Calculated properties

With PBEsol, we obtain for monoclinic (P21/c) HfO2 (clamped to the polar phase's (001) plane at 0% biaxial strain, in its own lowest orientation) (remark: not checked against measurements) a calculated band gap of 4.02 eV. Calculations on SiH4(a) + F(a) → SiH3(a) + HF(a) on NbSi2(10-12) (Si-terminated) with RPBE//rev-vdW-DF2 (remark: not checked against measurements) yield a ΔE_r (each adsorbed species calculated separately) of 0.71 eV.